Calculated properties

r2SCAN gives a strontium-on-cesium substitution (7-fold site) in Cs2SnSe3 (space group C2/m) (dopant: Sr, 25%) a lattice parameter a of 14.39 Å, a cell length b of 7.420 Å, a unit-cell parameter c of 10.56 Å, a ⟨dNN⟩ (dopant site, 7-fold coordination) of 3.393 Å and a volume change per atom of -7.102 %.

LDA predicts that a molybdenum-on-tantalum substitution in Li2TaNbO6 (space group R3) (1-in-4 replacement) (remark: doubtful: it includes the strain energy of another functional's geometry) has a substitutional energy of 3.67 eV.

WC gives Ti2CuAl (space group Pmmm) (remark: doubtful: it includes the strain energy of another functional's geometry) a formation energy from the elements of -0.24 eV per atom.

PBEsol gives Al3AsSb2 (space group P3m1) a lattice parameter a of 4.248 Å, a unit-cell parameter c of 10.42 Å, a density ρ of 4.073 g/cm^3, an average nearest-neighbor distance ⟨dNN⟩ of 2.564 Å and a shortest interatomic distance of 2.468 Å.

In the lab, bulk CaO (rocksalt, Fm-3m) shows a band gap of 6.9 eV. HSE06@PBE gives the (001) surface of rock-salt CaO (space group Fm-3m) (11.9 Å film) a calculated bandgap of 4.33 eV.

r2SCAN predicts that a (010)-oriented surface of Sc4InN5 (space group Immm) (slab thickness = 9.0 Å) has a VBM depth below vacuum of 4.00 eV.

MACE-MPA-0 (machine-learned potential) predicts that the (100) surface of HfTiN (space group Pmn21) (7.9 Å film) has a surface energy σ of 2.17 J/m^2.

r2SCAN gives a 2D sheet of Janus SnSSe (space group P3m1) (number of layers: 3) (remark: doubtful) a conduction band minimum below the vacuum level of 5.07 eV.

r2SCAN gives Mg5ZnO6 (space group C2/m) a volume of 9.3 Å³/atom.

LDA predicts that the (0001) surface of hcp Fe (space group P63/mmc) (3.8 Å film) (remark: doubtful) has an average nearest-neighbor distance ⟨dNN⟩ of 2.246 Å, a film thickness measured between the outermost atomic centers of 1.765 Å and a shortest interatomic distance of 2.246 Å.

PBEsol predicts that In3AlGaN5 (space group Cm) has a density ρ of 6.293 g/cm^3, an average nearest-neighbor distance ⟨dNN⟩ of 1.986 Å, a lattice parameter a of 11.21 Å, a cell length b of 3.353 Å, a unit-cell parameter c of 8.255 Å and a conventional unit-cell parameter β of 119.6 °.

PBE+D3(BJ) predicts that WTeS (space group C2/m) has a lattice parameter a of 26.99 Å, a cell length b of 3.322 Å, a unit-cell parameter c of 5.674 Å, a density ρ of 9.031 g/cm^3, an average nearest-neighbor distance ⟨dNN⟩ of 2.504 Å and a conventional unit-cell parameter β of 96.60 °.